Calculated properties

r²SCAN+D4 gives W26S53 [No. 1] a density of 7.12 g/cm³.
r²SCAN gives NiPd2Zn [P4/mmm] a density of 10.43 g/cm³, an energy above competing phases of 83 meV/atom, a cohesive energy of 3.86 eV/atom and a states at Fermi level of 0.51 per eV per atom.